Calculated properties

Calculations on TaPaRb2Se6 in P63mc with r2SCAN meta-GGA yield an electronic permittivity by r2SCAN of 9.92. Calculations on PtK2P2 in Cmcm with DFT (PBE) yield a calculated band gap of 0.69 eV. Calculations on MgVO4H2 in P21212 with HSE06 hybrid DFT yield a calculated band gap of 2.28 eV. Calculations on LiIr2Ga4 in P4/mmm with r2SCAN meta-GGA yield a shear modulus of 38.1 GPa and a Young's modulus of 105 GPa. Calculations on ZrLi2F6 in R-3 with HSE06+D3 yield a formation energy of -3.47 eV/atom. Calculations on MgYBC2 in C2/m (spin-restricted) with r2SCAN meta-GGA yield a bulk modulus of 106 GPa. Calculations on MoV2O8 in Pmmn with r2SCAN+rVV10 yield a calculated least direct gap of 1.61 eV. Calculations on PbFCl-type LaOCl with r2SCAN+rVV10 yield a formation energy of -3.58 eV/atom. In experiments on it, the formation enthalpy is -243.8 kcal/mol (298 K). With HSE06 hybrid DFT, we obtain for TlAlF6 in Imma a calculated band gap of 5.14 eV. With r2SCAN+U, we obtain for CaFeO2Br in C2/m a volume of 17.3 Å³/atom. Calculations on t-SnBaF4 with r2SCAN+rVV10 yield a shear modulus of 21 GPa and a Young's modulus of 53 GPa. Calculations on ThCu2Ba2Se5 in C2/m with r2SCAN meta-GGA yield a net magnetic moment of 0.00 μB/atom. Calculations on DyHO in I4/mmm with r2SCAN meta-GGA yield a volume of 13.7 Å³/atom. With r2SCAN+rVV10, we obtain for RhY3Te4 in I-42d a net magnetic moment of 0.00 μB/atom. Calculations on GaAgGeSe4 in I-4 with r2SCANh yield a net magnetic moment of 0.00 μB/atom. With r2SCAN+D4, we obtain for GaAgP2Se6 in P-31c a density of 4.99 g/cm³ and an energy above competing phases of 10 meV/atom. In experiments on GaAgP2Se6 (β, trigonal), the density is 5.05 g/cm³ (calculated from lattice parameters, X-ray density). Calculations on GaMoV4C4 in P-6m2 (spin-restricted) with r2SCAN meta-GGA yield a formation energy of -0.51 eV/atom. With r2SCAN+rVV10, we obtain for GaCuTiGe in P4/nmm a calculated band gap of 0.00 eV. With r2SCAN meta-GGA, we obtain for Zn2KPS in I4mm a calculated least direct gap of 2.24 eV. Calculations on GaZrPt2 in P63/mmc with DFT (PBE) yield a density of 13.02 g/cm³, an energy above competing phases of -42 meV/atom, a cohesive energy of 5.96 eV/atom and a states at Fermi level of 0.57 per eV per atom. With r2SCAN+rVV10, we obtain for TiYS3 in Pnma a density of 3.95 g/cm³, an energy above competing phases of 37 meV/atom, a cohesive energy of 5.71 eV/atom and a states at Fermi level of 0.15 per eV per atom. Calculations on Au2HgS2 in Ibam with r2SCAN+rVV10 yield a formation energy of -0.12 eV/atom. Calculations on Hf3Co7B2 in R-3m with DFT (PBE) yield a volume of 11.9 Å³/atom. With r2SCAN+rVV10, we obtain for Bi2Ca2Ba2O in I4/mmm a volume of 31.0 Å³/atom. Calculations on TiInCl3 in Pnma with r2SCAN+rVV10 yield a formation energy of -1.51 eV/atom. With DFT (PBE), we obtain for RhH in Fm-3m (no spin) a density of 10.48 g/cm³, a cohesive energy of 3.94 eV/atom and a states at Fermi level of 1.30 per eV per atom. Calculations on chalcopyrite ZnSiN2 with HSE06 hybrid DFT yield a calculated least direct gap of 4.76 eV. With r2SCAN+rVV10, we obtain for VZr2I6 in R-3m a largest atomic moment of 2.58 μB, a magnetisation of 0.00 T and a lead of parallel spins over the best other order of -54 meV per magnetic atom. With r2SCAN meta-GGA, we obtain for TlSiTe2 in Pbam a formation energy of -0.21 eV/atom. Calculations on LuSn2NbO6 in I4/m with r2SCAN meta-GGA yield a volume of 13.7 Å³/atom. With r2SCAN meta-GGA, we obtain for InPt2Th2 in Cmmm a net magnetic moment of 0.00 μB/atom. Calculations on Gd2NiSb2 in P63mc with r2SCAN meta-GGA yield a calculated band gap of 0.00 eV.